- monoclinic NbTaLi2O6 (C2, no. 5): SCAN theoretical band gap 4.13 eV
- CaZnSn2 (P4/mmm): PBEsol density of states within about 0.2 eV of the Fermi level 0.477 states/eV per atom
- tetragonal SnS2 (stannic sulfide) (I-42d, no. 122): revPBE hole mass (harmonic mean over directions) 0.509 m_e
- tetragonal NbHfPb2O6 (P4/mmm, no. 123), (001) in-plane biaxial strain of +1.5%, no out-of-plane cell relaxation: PBEsol (remark: doubtful) energy relative to the unstrained cell 7.738 meV/atom